Simulation summary

1. Cd3P2 [P-3m1]: PET-MAD-S 1.6 (machine-learned potential) minimum optical phonon frequency ω_min at the Γ point (imaginary modes negative) 59.46 cm^-1